DFT results

r²SCAN+rVV10 run on amorphous SiO₂ with 4.1 OH/nm², (cyclopentadienyl)tris(dimethylamido)zirconium adsorbed, 1.45 nm² cell (remark: one patch of a glass that a learned potential made; the slab has a lower form) finished: minimum N(molecule)–H(surface) distance = 1.60 Å, maximum Zr-N bond elongation upon adsorption = 4 %, Bader net charge of the adsorbate = 0.21 e
HISS run on a Ge dangling bond (backed by three Ge) near the interface of GeO2 on Ge(001), 0.9 Å into the Ge from interface 1, total charge 0, reaction: Ge-H + H2O → Ge-OH + H2 (remark: one path at one site in one model; the products have a lower arrangement; not checked against measurements) finished: activation energy of the reverse reaction = 0.86 eV, reaction energy = 1.07 eV
r²SCAN ΔSCF on r²SCAN+rVV10 geometries run on clean Ru(0001) surface, Ru atom (in C8H10O2Ru; bonded to 6 C, and to 2 Ru of the surface) of the adsorbed product of the step Ru(dmbd)(CO)3 → Ru(dmbd)(CO)2* + CO* (dmbd = 2,3-dimethylbutadiene), coverage 0.99 per nm² (remark: its lab check passed, but had no case like this; the product may have lower forms; less sure for a transition metal in a compound) finished: Ru 3d5/2 binding energy (referenced to the Fermi level, calibrated to one measured line) = 280.09 eV, XPS chemical shift of Ru 3d5/2 from the substrate component = 0.10 eV, initial-state Ru 3d5/2 chemical shift referenced to the substrate signal = -0.23 eV, final-state (screening) contribution to the Ru 3d5/2 binding energy shift from the substrate line = 0.33 eV
HSE06 on r²SCAN+rVV10 geometries run on α-PbO2-type TiO2 with 7 Ge for Ti in 8 formula units, one quasi-random cell, stress-free (remark: the same calculation in r2SCAN+rVV10 missed its lab check; these methods wrongly put other TiO2 phases below rutile; the α-PbO2-type cell's phonons weren't tested) finished: ΔE vs. rutile = 84.4 meV per formula unit
HSE06 on r²SCAN geometries run on reduced-density amorphous InGaZnO₄ (ρ = 4.75 g cm⁻³), Ga atom (bonded to 4 O at 1.78 to 1.93 Å), defect-free, quenched sample 3 (remark: such values missed their lab check; a learned potential made the glass) finished: NQCC C_Q for Ga-71 = 25.9 MHz
rev-vdW-DF2 run on CH3CCH adsorbed on Si/Ti-terminated C54-TiSi2(131) (axes a < b < c) finished: shortest C-Si distance (adsorbate C, surface Si) = 1.87 Å, shortest C-Ti distance (adsorbate C, surface Ti) = 2.41 Å, carbon–hydrogen bond length in the adsorbate = 1.10 Å, maximum C-C bond length within the adsorbate = 1.51 Å
collision theory for hard spheres 5 Å across run on the gas-phase oxidative addition Rh(EtCp) + HCl → RhH(EtCp)Cl (remark: not checked against measurements; no saddle was found, and the real rate may be far lower; one step's saddle wasn't found in DFT; needs a change of spin, so may be far slower; may be far slower at low pressure) finished: upper limit on log10 of the high-pressure limiting rate coefficient in cm³ molecule⁻¹ s⁻¹ for the singlet channel at 100 °C = -9.4, upper limit on log10 of the high-pressure limiting rate coefficient in cm³ molecule⁻¹ s⁻¹ for the singlet channel at 200 °C = -9.3, upper limit on log10 of the high-pressure limiting rate coefficient in cm³ molecule⁻¹ s⁻¹ for the singlet channel at 300 °C = -9.3, upper limit on log10 of the high-pressure limiting rate coefficient in cm³ molecule⁻¹ s⁻¹ for the singlet channel at 400 °C = -9.3
r²SCAN+rVV10 run on pristine TiN (100) facet, C atom (bonded to 3 H and C) of intact adsorbed HexSH, coverage 0.86 per nm² finished: carbon–hydrogen bond length = 1.09 Å, r(C-C) = 1.52 Å, Δz above the uppermost heavy atom of the adsorbate-free surface = 3.5 Å
DD-PBE0 run on oxygen interstitial defect in a-In-Ga-O, In/Ga = 3/1, at a site where it rests at charge 0 as a peroxide ion, with O bonded to Ga at 1.96 Å, In at 2.20 Å, and O bonded to Ga at 1.88 Å, In at 2.56 Å, Fermi level at the conduction band minimum, against ½O2 (remark: a learned potential made the glass; not checked against measurements, and a related check on crystals missed; a single hole may be bound too weakly; one site in one model) finished: energy of formation for charge state -1 = 0.30 eV
r²SCAN-D4//PBE0-D3(BJ) run on gas-phase reaction Sc(C5Me5)3 → Sc(C5Me5)2 + C5Me5 (remark: not checked against measurements) finished: ΔH_diss(298 K) of the bond = 116.5 kJ mol⁻¹
HSE06 run on beta-silicon nitride (space group #176), P dopant on a Si site adjacent to a B dopant on a Si site, charge -1, spin 1/2, about C1 symmetry (remark: this charge is never the stable one) finished: integrated spin density summed over all B sites = 0.06 electrons, integrated spin density summed over all N sites = 0.36 electrons, integrated spin density summed over all P sites = 0.36 electrons, integrated spin density summed over all Si sites = 0.22 electrons
transition-state theory on ωB97M-V//r²SCAN+rVV10 run on amorphous Al2O3 with 7.2 OH per nm², reaction Mo(CO)6 → Mo(CO)5* + CO at a full inhibitor layer of hexafluoroacetylacetone (enol) (bound by Hhfac + OH* → C5HO2F6* + H2O; 2.7 per nm²), less one molecule per cell,, 1.11 nm² cell, gas at 10 Pa (remark: not checked against measurements; an unconfirmed saddle; one patch of a glass that a learned potential made; the slab has a lower form; with estimated vibrations) finished: base-10 logarithm of the unimolecular rate constant from the adsorbed state in s⁻¹ at 250 °C = -6.0
B2GP-PLYP-D3(BJ)//ωB97X-D3(BJ) run on gaseous HfCl2(NMe2)2, name: dichlorobis(dimethylamido)hafnium (remark: not checked against measurements) finished: IP_vert = 8.53 eV, adiabatic ionization energy (AIE) = 7.85 eV, AEA = 0.01 eV, anion vertical detachment energy = 1.00 eV
r²SCAN+rVV10 run on Si-doped m-HfO₂ (space group P21/c), 6.25 cat.% Si, with uncompensated O vacancies at 1.56% of O sites, stress-free, one quasi-random Hf30Si2O63 cell finished: effective coordination number (ECN) of Si = 3.9, mean Si bond length = 1.758 Å, effective coordination number (ECN) of Hf = 6.5, mean Hf bond length = 2.114 Å, effective coordination number (ECN) of O = 3.1, mean O bond length = 2.081 Å
r²SCAN-D4//ωB97X-D3(BJ) run on reaction TaCl₂Br₂(g) + e⁻ → TaCl₂Br⁺(g) + Br⁻(g) + e⁻ (remark: not checked against measurements) finished: Eth (thermochemical, 0 K) = 7.88 eV
r²SCAN+rVV10 run on (Ca, Sn)-codoped w-AlN with Ca on 8.33% and Sn on 8.33% of cation sites, stress-free, one quasi-random Al40Ca4Sn4N48 cell finished: κ⊥ (static, perpendicular to c, fixed strain) = 8.58, static dielectric constant parallel to c at constant strain, ε∥^S = 10.32
HISS run on a Si dangling bond (backed by three O) near the interface of SiO2 on the polar faces of 4H-SiC, 4.6 Å into the amorphous SiO2 from interface 1, the Si face, (0001), of 4H-SiC against SiO2, total charge 0, reaction: Si• + HF → Si-F + H (remark: one path at one site in one model; the released atom ends up bonded, not free; an end point may not be fully relaxed; more than one step, with one saddle converged; not checked against measurements) finished: activation energy of the reverse reaction = 4.49 eV
ωB97M-V/SMD//B3LYP-D4 run on aqueous cleavage of the Si-O bond of SiF3-OSO2OH (a cluster model of SiO2 in sulfuric acid) by water (helped by H3PO4), 3 further explicit waters, etchant at 1 mol/L, associative path (remark: this method missed its lab check) finished: ΔG of the reactant complex vs. separated reactants (25 °C) = -45.1 kJ mol⁻¹, activation free energy from the separated reactants to the first transition state (Si–O bond formation) at 25 °C = -31.0 kJ mol⁻¹, Gibbs free energy of the first intermediate (adduct) relative to the separated reactants at 25 °C = -51.8 kJ mol⁻¹, Gibbs free energy of TS2 (Si–O bond formation) relative to the separated reactants at 25 °C = -28.5 kJ mol⁻¹, Gibbs free energy of the second intermediate (adduct) relative to the separated reactants at 25 °C = -63.4 kJ mol⁻¹, Gibbs free energy change for forming the third intermediate (adduct) from the isolated reactants at 25 °C = -50.3 kJ mol⁻¹
r²SCAN run on Zr at the Cu(111)/TaN(0001) coincidence interface with N-terminated WC-type TaN, substituting on the most open Cu site, one solute atom per 0.66 nm², matched at 4:3 surface cells, rotated by 30°, TaN strained by -0.6% and -0.6% (remark: not checked against measurements; an idealized interface, with no sites tried inside the TaN; the two sides sheared, so it depends on the coverage) finished: solute segregation energy, referenced to a substitutional site in bulk Cu (negative values favour segregation) = 0.08 eV
PBEsol run on (Li, In)-codoped w-ZnO with Li on 25% and In on 25% of cation sites, stress-free, one quasi-random Zn24Li12In12O48 cell (remark: not checked against measurements) finished: a = 3.315 Å, c-axis lattice constant = 5.137 Å
r²SCAN run on one F atom replacing one O atom in amorphous In-Zn oxide (In:Zn atomic ratio 1:3), at an O site originally bonded to Zn at 1.95 Å, Zn at 1.99 Å, Zn at 2.04 Å, In at 2.08 Å (remark: a learned potential made the glass; not checked against measurements; one site in one model; may include the glass's own relaxation; the ion has left its site, so it's more like an interstitial near a neutral vacancy; in a larger cell the conduction band may take its electrons) finished: (-1/+1) CTL below the CBM = -0.82 eV
r²SCAN+rVV10//rev-vdW-DF2 run on AlO on W(110) (remark: the same calculation in rev-vdW-DF2 missed its lab check) finished: formation energy w.r.t. Al(s) + H₂O(g) + H₂(g) = -2.13 eV
HSE06 run on germanium, Mgᵢ migration, path: the lowest for long-range travel, charge +2 (remark: the same calculation in r2SCAN missed its lab check) finished: migration volume (positive if pressure raises the barrier) = 5.3 Å3, strain derivative of the migration barrier for biaxial strain in the (001) plane (tensile positive) = -31 meV/%, lowest (signed) strain coefficient of the migration energy among orientations, under uniaxial tension along [110] = -32 meV/%, largest (most positive) strain coefficient of the migration energy among orientations, under uniaxial tension along [110] = 2 meV/%
r²SCAN run on one fluorine atom introduced into the amorphous WSi₂ structure, mean over cells, at the most stable site (remark: a most stable site has a host atom moved to another place, and a lower one may have been missed; a learned potential made the glass) finished: distance from F to the nearest host atom = 1.68 Å, coordination number of F = 1.3